Within DFT-HSE06, N_O-Ti_In in cubic In₂O₃ (charge +3, spin 1/2, on the In site with 6 O at a mean 2.19 Å, about C1 symmetry, nucleus: In with 5 O at 2.11 to 2.18 Å, 2.63 Å from the atom with the most spin) is found to have a ¹¹⁵In nuclear quadrupole coupling constant of 288 MHz, an asymmetry parameter η of 0.19, a N↑ − N↓ in the atom's Voronoi cell of 0.011 electrons, an atomic s spin population ρ_s (PAW sphere) of -0.001 electrons, a N_p↑ − N_p↓ in the atom's PAW sphere of 0.003 electrons and an atomic d spin population ρ_d (PAW sphere) of 0.005 electrons.